First-principles data

Calculations on Sc3IrC4 (space group C2/m) with r2SCAN yield a shear modulus of 132 GPa and a Young modulus of 326 GPa.